DFT results

Task: estimate the ωB97M-V//ωB97X-D3(BJ) result for the gas-phase reaction GaH3(C2H4)⁻ → GaH3⁻ + C2H4 (remark: not checked against measurements).
Answer: dissociation energy at 0 K 0.57 eV

Task: estimate the ωB97M-V//ωB97X-D3(BJ) result for the gas-phase dissociation ZrH3(SH)⁺ (rearranged) → ZrH3 + SH⁺ (remark: not checked against measurements).
Answer: dissociation energy at 0 K 6.29 eV

Task: estimate the ωB97M-V//ωB97X-D3(BJ) result for the gas-phase dissociation TiF4(NCMe)⁺ (rearranged) → TiF4 + MeCN⁺ (NCMe: acetonitrile) (remark: not checked against measurements).
Answer: dissociation energy at 0 K 1.42 eV

Q: What does ωB97M-V//ωB97X-D3(BJ) give for the gas-phase dissociation MoO(Me-amd)2⁻ → Mo(Me-amd)2 + O⁻ (Me-amd: N,N'-dimethylacetamidinato) (remark: not checked against measurements; the ion is at best metastable; a dipole-bound anion wouldn't show in this basis)?
A: The dissociation energy at 0 K is 4.82 eV.

Q: What does ωB97M-V//ωB97X-D3(BJ) give for the reaction ReO(NH2)⁺(g) → Re(NH2)(g) + O⁺(g) (remark: not checked against measurements)?
A: The dissociation energy at 0 K is 12.32 eV.

Task: estimate the ωB97M-V//ωB97X-D3(BJ) result for the gas-phase dissociation TiOCl⁺ → TiCl⁺ + O (remark: not checked against measurements; unsure, as CCSD(T) disagrees).
Answer: dissociation energy at 0 K 5.62 eV

Task: estimate the ωB97M-V//ωB97X-D3(BJ) result for gas-phase cleavage of the parent ion ZnClBr⁺ into the fragment ion ZnCl⁺ and atomic Br (remark: not checked against measurements).
Answer: dissociation energy at 0 K 1.79 eV

Q: What does ωB97M-V//ωB97X-D3(BJ) give for the gas-phase dissociation AlH2(hmds)⁻ → AlH2 + hmds⁻ (hmds: bis(trimethylsilyl)amido) (remark: not checked against measurements)?
A: The dissociation energy at 0 K is 2.45 eV.

Task: estimate the ωB97M-V//ωB97X-D3(BJ) result for the reaction WSF⁺(g) → WF(g) + S⁺(g) (remark: not checked against measurements).
Answer: dissociation energy at 0 K 7.49 eV

Task: estimate the ωB97M-V//ωB97X-D3(BJ) result for the gas-phase dissociation GeH3(CF3)⁺ → GeH2(CF3)⁺ + H (remark: not checked against measurements).
Answer: dissociation energy at 0 K 1.50 eV

Q: What does ωB97M-V//ωB97X-D3(BJ) give for the ZnF⁺ + OH dissociation channel of isolated ZnF(OH)⁺ (remark: not checked against measurements)?
A: The dissociation energy at 0 K is 2.13 eV.

Task: estimate the ωB97M-V//ωB97X-D3(BJ) result for the gas-phase dissociation BMe2I⁺ → BMeI + CH3⁺ (remark: not checked against measurements).
Answer: dissociation energy at 0 K 5.19 eV